one Sn atom on a perfect, vacancy-free 1T-PtS2 ML sheet (freestanding) by HSE06+rVV10 on r2SCAN+rVV10 geometries (remark: the same calculation in r2SCAN+rVV10 missed its lab check; may not be converged; at its deepest site the atom has taken the place of one Pt, which it pushed off) => E_bind at the most favourable binding site, free-atom reference, positive when bound 2.30 eV
fluorinated α-phase Al2O3(0001) with 10.2 F per square nanometre, ligand transfer F* + Zn(C2H5)2 → C2H5* + ZnF(C2H5), which hands C2H5 to a top Al atom (originally bonded to 2 O and 2 F), 1.37 nm² surface cell by transition-state theory on RPBE//r2SCAN+rVV10 (remark: r2SCAN+rVV10 missed its lab check on barriers; the products lie above the transition state; the starting site has a lower form) => log10 of the reaction rate per free site (s⁻¹) from the gas at 1 Torr and 150 °C -6.2, log10 of the reaction rate per free site (s⁻¹) from the gas at 1 Torr and 250 °C -5.0, log10 of the reaction rate per free site (s⁻¹) from the gas at 1 Torr and 350 °C -4.1
O-vacancy defect near the interface between Al2O3 and In0.5Ga0.5As(110), 0.3 Å into the amorphous Al2O3 from interface 1, the upper (110) face of In0.5Ga0.5As against Al2O3, at a site bonded to 2 Al + 1 Ga by r2SCAN (remark: one site in one model; includes a wider rearrangement of the stack; the carrier is trapped on other atoms nearby; not converged with the cell's size; a lower structure may be missing; the same calculation in HSE06 missed its lab check) => Hubbard U of the defect level, U_eff, with q = +1 as the middle charge state 0.28 eV
interstitial hydrogen close to the interface of a-HfO2 on 1L WS2, 0.4 Å inside 1L WS2 from interface #2, 1 O neighbours at charge +1, 1 Hf neighbours at charge -1 by HISS (remark: one site in one model; a metastable level in HSE06; the same calculation in HSE06 missed its lab check) => ε(0/-1) − E_VBM (monolayer WS2) 1.52 eV
(101) surface of α-cristobalite SiO2 with 4.9 Q³ silanols/nm², band of the symmetric Si-C stretch of CH3 bonded to Si (mixed with the motion of the slab's own bonds; symmetric Si-O stretch of O bonded to two Si; one mode per cell) at the reacting site after the step O-H* + SiMe3(OEt) → O-SiMe2(OEt)* + CH4, cell area 1.6 nm² by rev-vdW-DF2 (remark: the product may have lower forms) => avg. bond length (stretching bonds) 1.858 Å
m-HfO2, Al_{Hf}–Al_{Hf} center, charge -1, spin 1/2, about C1 symmetry, nucleus: Hf with 7 O at 2.09 to 2.24 Å, 3.38 Å from the atom with the most spin by PBEsol on HSE06 geometries (remark: this charge is never the stable one) => spin-up minus spin-down electron count in the atom's Voronoi cell -0.002 electrons
Langmuir–Hinshelwood step N2H4* + Cl* → NH2NH* + HCl* on the (211) surface of Rh precovered with 5.6 Cl per nm², surface cell area 1.07 nm² by harmonic transition-state theory on rev-vdW-DF2 (remark: this method missed its lab check on clean surfaces' barriers) => log10 of the forward rate coefficient in s⁻¹ per surface site at 200 °C, for unit coverages of the reactants -1.7, log10 of the forward rate coefficient in s⁻¹ per surface site at 300 °C, for unit coverages of the reactants 1.0, log10 of the forward rate coefficient in s⁻¹ per surface site at 400 °C, for unit coverages of the reactants 2.9, log10 of the site-normalized backward rate constant in s⁻¹ at unit coverages, 300 °C 6.1
polar orthorhombic HfO2 (space group Pca2_1) with 3.12% of the cations replaced by Mg and 6.25% by Nb, cell relaxed to zero stress, single Hf29Nb2MgO64 SQS, lowest-energy polarization inversion path found with no imposed uniformity, 32 f.u. by HSE06 on r2SCAN+rVV10 geometries (remark: not checked against measurements) => polarization switching barrier 64.3 meV per formula unit
A-La2O3, Zr_{La}–O_{i} center, charge -1, atom: Zr with 5 O at 1.94 to 2.24 Å, part of the defect by r2SCAN ΔSCF (remark: such values missed their lab check, which had only other elements) => Zr 3d BE shift referenced to the zirconium-on-lanthanum defect with charge +1 -0.84 eV, initial-state contribution to the Zr 3d core-level shift relative to substitutional Zr on the La site in charge state +1 -1.02 eV, final-state component of the Zr 3d CLS (vs. Zr_La with q = +1) 0.18 eV
Si, S_{Si}–Ni_{i} center, lowest-energy structure taken separately for each charge by HSE06 => Ω_rel for q = +1 with E_F at the valence-band maximum 6.7 Å³, relaxation volume ΔV_rel of the +1 charge state, Fermi energy at the conduction band edge 3.9 Å³, (dE_f/dε_∥)_min over orientations, (001) biaxial strain, tension positive, q = +1, E_F = E_VBM -82 meV/%, largest (most positive) strain derivative of the formation energy among defect orientations, (001) biaxial tension, charge state +1, Fermi level at the valence band maximum -8 meV/%, strain derivative of the defect formation energy for uniaxial stress along [110] (tensile strain positive), charge state +1, E_F at the VBM, minimum over defect orientations -86 meV/%, upper limit over orientations of the formation energy vs. tensile strain slope, uniaxial stress along [110], charge +1, Fermi energy at the valence band edge 13 meV/%
Ta(CH3O)2(NH3)* → Ta(CH3O)2(NH2)* + H* on the N-terminated ε-TaN(10-11) surface by harmonic transition-state theory on RPBE//rev-vdW-DF2 => log10(k_1/s⁻¹), forward step, T = 200 °C 6.3, log10(k_1/s⁻¹), forward step, T = 300 °C 7.3, log10(k_1/s⁻¹), forward step, T = 400 °C 8.1, log10 of the site-normalized backward rate constant in s⁻¹ at unit coverages, 300 °C -3.3
GaN, Zn_{Ga}–F_{i} center, charge -1, spin 1/2, about Cs symmetry, nucleus: N with 4 Ga at 1.94 to 1.96 Å, 2.76 Å from the atom with the most spin by HSE06 => ¹⁴N principal hyperfine coupling constant (smallest in magnitude) 9.23 MHz, nitrogen-14 hyperfine interaction tensor eigenvalue with the middle absolute value 9.35 MHz, A(¹⁴N) principal value (largest in magnitude) 21.2 MHz, core polarisation term of the ¹⁴N isotropic HFCC -3.78 MHz
chlorine diffusion along the CSL heterointerface of Rh(111) and Al-terminated α-phase Al2O3(0001), 3:1 coincidence cell, rotation angle 30°, Al2O3 strained by -2.2% and -2.2% by PBEsol (remark: the same calculation in r2SCAN missed its lab check; an idealized interface; the cell's two interfaces act on each other across the thin layer) => activation energy for diffusion along [-101] (including any defect formation energy) 2.13 eV, activation energy for diffusion along [1-21] (including any defect formation energy) 2.13 eV, activation energy in the easiest direction minus the bulk value -1.05 eV, activation energy in the easiest direction minus the bulk value, plus the segregation energy -3.03 eV
reaction Ni(CO)4* → Ni(CO)3* + CO* on Ni-terminated δ-Ni2Si(100) (axes b < a < c) precovered with 4.8 I per nm², surface cell area 1.05 nm² by harmonic transition-state theory on RPBE//rev-vdW-DF2 (remark: the saddle has no imaginary mode on a rigid slab; the layer rearranges into a higher form than its reference, and a lower one may exist; may be too fast, as any rise to the separated fragments isn't counted) => log10 of the reactive sticking coefficient at 300 °C, neglecting site blocking by the layer -9.4
non-crystalline Ga-Zn oxide of metal composition Ga:Zn = 5:1, O atom (bonded to 1 Ga and 2 Zn; 3.90 Å from the defect) at interstitial H (charge +1; as a hydroxyl; nearest metals Ga at 2.3 Å, Ga at 2.5 Å, Zn at 2.6 Å, Ga at 2.6 Å and Zn at 3.1 Å) by HSE06 on r2SCAN geometries (remark: such values missed their lab check; a learned potential made the glass) => ¹⁷O quadrupole coupling C_Q (eQV_zz/h) 4.94 MHz
rutile TiO2 with 4 Ti replaced by V, plus 1 Ti vacancy, per 12 formula units, lowest-energy arrangement identified, zero stress, space group P1, ideal rutile cell setting with a ≤ b by PBEsol (remark: the same calculation in r2SCAN+rVV10 missed its lab check; the cell is polar, so this may be a frozen ferroelectric's response; undoped rutile TiO2 comes out much too soft) => soft-mode frequency ω_s in the a direction 64 cm⁻¹, b-axis soft-mode frequency 64 cm⁻¹, c-axis soft-mode frequency 71 cm⁻¹, soft-mode fraction of the ionic dielectric constant along a 0.16, soft-mode fraction of the ionic dielectric constant along b 0.27, proportion of the ionic dielectric response along c arising from the soft phonon 0.14
gas-phase reaction Hf(CH3O)(MeCp)2(CH3) + cyclo[OSiH2OSiH2OSiH2] → Hf(OSiH2OSiH2OSiH2(cyclo[C(CH3)CHCHCHCH]))(CH3O)(MeCp)(CH3), second reactant: a molecular model of a siloxane ring of three Si; surface modeled: silica by ωB97X-D3(BJ) => Hirshfeld atomic charge q(Hf) in the product 0.69 e, Hirshfeld partial charge on Si at the reaction center of the product 0.41 e
Al(C2H5)3F(ads) on RuAl(110) with Al/Ru termination by rev-vdW-DF2 (remark: a bond is so stretched that an adsorbate may be little more than its pieces; some starts fell apart, so it may be short-lived) => shortest Al-Ru distance (adsorbate Al, surface Ru) 2.58 Å, shortest Al-Al bond length at the adsorbate/surface interface 2.85 Å, shortest C-Ru distance (adsorbate C, surface Ru) 2.23 Å, shortest H-Ru distance (adsorbate H, surface Ru) 1.90 Å, longest intra-adsorbate C-C bond length 1.53 Å, C-H bond length of the adsorbed species 1.15 Å
atomic Pd adsorbed on the Si-terminated (001) facet of PdSi (structure type MnP), ideal surface with the energetically preferred termination by PBEsol + transition-state theory with r2SCAN vibrations (remark: the same calculation in r2SCAN missed its lab check on pure metals' adatoms; its lowest form is 2 × Si vacancy plus 2 × Si adatom plus Pd adatom; a lower path may exist; a lower form of the defect may exist; may depend on the cell's size; this ideal face wouldn't be stable in equilibrium) => log₁₀(D_⊥ / cm² s⁻¹) of the defect at 300 °C, perpendicular to [010] -17.4
added sulfur atom in amorphous Ti42Si8N50, in one cell, at the highest saddle of the easiest endless path, with nearby atoms Ti 2.36, Ti 2.54, N 2.55, Ti 2.56, N 2.64, Ti 2.67, Ti 2.74, Ti 2.98 Å away, without zero-point energy by r2SCAN (remark: not checked against measurements; for H in metallic glasses such barriers are mostly above the measured ones; a learned potential made the glass) => per-atom permeation barrier with respect to gaseous triplet S2 2.24 eV
bare Cu2O(111), Cl atom (in Cl4Si2; bonded to Si; one of 3 alike) of reacted Si2Cl6 (split into Cl4Si2 (on Cu and O) and 2 × Cl (on Cu)), coverage 0.81 per nm² by PBEsol ΔSCF on r2SCAN+rVV10 geometries (remark: its lab check passed, but had no case like this; another termination may be more stable; the surface is metastable, as it has a lower form; other products may be lower) => Cl 2p3/2 binding energy (referenced to the vacuum level of the adsorbate-free surface, calibrated to one measured line) 204.83 eV
fourth intermediate in the aqueous cleavage of the Si-N bond of Si(NH2)3-N(CH3)SiH3 (a cluster model of SiCN) by HF with H3O⁺, 3 further explicit waters, etchant at 1 mol/L, its parts already together, associative path; at this point: adduct by ωB97M-V/SMD//B3LYP-D4 => WBI(Si–N_leaving) 0.66, IAO atomic charge on the departing N atom -1.02 e
reaction SiH3CH3* → CH3* + SiH3* on Si-terminated tetragonal MoSi2(112) precovered with 4.0 N(CH3)2 per nm², surface cell area 1.24 nm² by harmonic transition-state theory on optB88-vdW//rev-vdW-DF2 (remark: the same calculation in rev-vdW-DF2 missed its lab check on clean surfaces' barriers; the barrier may be too low, as DFT didn't follow the whole path) => log10(k_1/s⁻¹), forward step, T = 200 °C -6.8, log10(k_1/s⁻¹), forward step, T = 300 °C -3.3, log10(k_1/s⁻¹), forward step, T = 400 °C -0.9, log10 of the reactive sticking coefficient at 300 °C, neglecting site blocking by the layer -15.1
amorphous GeO2, reaction Ge-O + CH3OH → Ge-OCH3 + H-O of one molecule with one Ge-O bond, lowest found in a search over such bonds by rev-vdW-DF2 on r2SCAN+rVV10 geometries (remark: barely checked against measurements; a learned potential made the glass; probably about 0.2 eV too low, to judge by coupled cluster on molecules; the attacked bond doesn't fully break) => energy of the activated complex relative to the free gas and the bare glass -0.26 eV